Calculated properties

NiMnS2 [P-3m1, trigonal], transition: Curie; r2SCAN disordered spins, mean field; TC^MFA (disordered spins) 888 K
KCdSb [P4/nmm, tetragonal]; r2SCAN meta-GGA; calculated band gap Eg 0.1 eV